{"compound": "monoclinic PtSbAs", "space_group": "P2₁/c", "system": "121Sb Mössbauer parameters", "method": "r²SCAN", "Sb Mössbauer isomer shift with respect to InSb [mm/s]": -0.12, "Mössbauer quadrupole coupling of antimony [mm/s]": -4.57, "electric field gradient Vzz at Sb [×10²¹ V/m²]": 10.4, "EFG asymmetry (Sb)": 0.48}
{"compound": "cubic erbium antimonide (ErSb)", "space_group": "Pm3̄m", "system": "121Sb Mössbauer parameters", "method": "r2SCAN+rVV10", "Sb Mössbauer isomer shift with respect to InSb [mm/s]": 0.41, "Mössbauer quadrupole coupling of antimony [mm/s]": 0.00}
{"compound": "monoclinic Ag₂KSb₂", "space_group": "C2/m", "system": "121Sb Mössbauer parameters", "method": "r2SCAN+rVV10", "Sb Mössbauer isomer shift with respect to InSb [mm/s]": -0.22, "Mössbauer quadrupole coupling of antimony [mm/s]": -9.40, "electric field gradient Vzz at Sb [×10²¹ V/m²]": 21.4, "EFG asymmetry (Sb)": 0.18}
{"compound": "tetragonal AgPd₆Sb", "space_group": "P4/mmm", "system": "121Sb Mössbauer parameters", "method": "r²SCAN", "Sb Mössbauer isomer shift with respect to InSb [mm/s]": 0.72, "Mössbauer quadrupole coupling of antimony [mm/s]": -0.26, "electric field gradient Vzz at Sb [×10²¹ V/m²]": 0.59, "EFG asymmetry (Sb)": 0.00}
{"compound": "orthorhombic InCm₂SbO₇", "space_group": "Imma", "system": "121Sb Mössbauer parameters", "method": "r²SCAN", "Sb Mössbauer isomer shift with respect to InSb [mm/s]": 7.88, "Mössbauer quadrupole coupling of antimony [mm/s]": -5.18, "electric field gradient Vzz at Sb [×10²¹ V/m²]": 11.8, "EFG asymmetry (Sb)": 0.33}
{"compound": "hexagonal Au₂Ba₂SbAs", "space_group": "P6̄m2", "system": "121Sb Mössbauer parameters", "method": "r2SCAN+rVV10", "Sb Mössbauer isomer shift with respect to InSb [mm/s]": 1.28, "Mössbauer quadrupole coupling of antimony [mm/s]": 9.27, "electric field gradient Vzz at Sb [×10²¹ V/m²]": -21.2, "EFG asymmetry (Sb)": 0.00}
{"compound": "orthorhombic Au₃La₂Sb", "space_group": "Pmm2", "system": "121Sb Mössbauer parameters", "method": "r²SCAN", "Sb Mössbauer isomer shift with respect to InSb [mm/s]": 1.25, "Mössbauer quadrupole coupling of antimony [mm/s]": 9.23, "electric field gradient Vzz at Sb [×10²¹ V/m²]": -21.0, "EFG asymmetry (Sb)": 0.32}
{"compound": "K5CuSb2", "space_group": "R-3m", "system": "121Sb Mössbauer spectrum", "method": "r2SCAN+rVV10", "Sb Mössbauer isomer shift with respect to InSb [mm/s]": 1.22, "Mössbauer quadrupole coupling of antimony [mm/s]": -0.34, "electric field gradient Vzz at Sb [×10²¹ V/m²]": 0.77, "EFG asymmetry (Sb)": 0.00}
{"compound": "triclinic K₂CdSbS₄H", "space_group": "P1̄", "system": "121Sb Mössbauer parameters", "method": "r2SCAN+rVV10", "Sb Mössbauer isomer shift with respect to InSb [mm/s]": -2.92, "Mössbauer quadrupole coupling of antimony [mm/s]": 12.21, "electric field gradient Vzz at Sb [×10²¹ V/m²]": -27.8, "EFG asymmetry (Sb)": 0.04}
{"compound": "Cs3K2CuSb2", "space_group": "R-3m", "system": "121Sb Mössbauer spectrum", "method": "r2SCAN+rVV10", "Sb Mössbauer isomer shift with respect to InSb [mm/s]": 1.25, "Mössbauer quadrupole coupling of antimony [mm/s]": -0.72, "electric field gradient Vzz at Sb [×10²¹ V/m²]": 1.63, "EFG asymmetry (Sb)": 0.00}
{"compound": "tetragonal CmSbSe", "space_group": "P4/nmm", "system": "121Sb Mössbauer parameters", "method": "r2SCAN+rVV10", "Sb Mössbauer isomer shift with respect to InSb [mm/s]": -0.99, "Mössbauer quadrupole coupling of antimony [mm/s]": 18.23, "electric field gradient Vzz at Sb [×10²¹ V/m²]": -41.6, "EFG asymmetry (Sb)": 0.00}
{"compound": "Tl3ScSb2Se6", "space_group": "C2/m", "system": "121Sb Mössbauer spectrum", "method": "r2SCAN+rVV10", "Sb Mössbauer isomer shift with respect to InSb [mm/s]": -7.73, "Mössbauer quadrupole coupling of antimony [mm/s]": 0.59, "electric field gradient Vzz at Sb [×10²¹ V/m²]": -1.35, "EFG asymmetry (Sb)": 0.06}
{"compound": "hexagonal Nd₅Sb₃", "space_group": "P6₃/mcm", "system": "121Sb Mössbauer parameters", "method": "r2SCAN+rVV10", "Sb Mössbauer isomer shift with respect to InSb [mm/s]": 1.39, "Mössbauer quadrupole coupling of antimony [mm/s]": -2.86, "electric field gradient Vzz at Sb [×10²¹ V/m²]": 6.53, "EFG asymmetry (Sb)": 0.58}
{"compound": "tetragonal Fr₂SbI₅", "space_group": "I4mm", "system": "121Sb Mössbauer parameters", "method": "r2SCAN+rVV10", "Sb Mössbauer isomer shift with respect to InSb [mm/s]": -6.80, "Mössbauer quadrupole coupling of antimony [mm/s]": 4.11, "electric field gradient Vzz at Sb [×10²¹ V/m²]": -9.37, "EFG asymmetry (Sb)": 0.00}
{"compound": "tetragonal Y₅Ge₂Sb", "space_group": "I4/mcm", "system": "121Sb Mössbauer parameters", "method": "r²SCAN", "Sb Mössbauer isomer shift with respect to InSb [mm/s]": 1.72, "Mössbauer quadrupole coupling of antimony [mm/s]": -0.66, "electric field gradient Vzz at Sb [×10²¹ V/m²]": 1.50, "EFG asymmetry (Sb)": 0.00}
{"compound": "orthorhombic Pt₆Mg₅Sb", "space_group": "Immm", "system": "121Sb Mössbauer parameters", "method": "r²SCAN", "Sb Mössbauer isomer shift with respect to InSb [mm/s]": 1.71, "Mössbauer quadrupole coupling of antimony [mm/s]": -2.60, "electric field gradient Vzz at Sb [×10²¹ V/m²]": 5.94, "EFG asymmetry (Sb)": 0.76}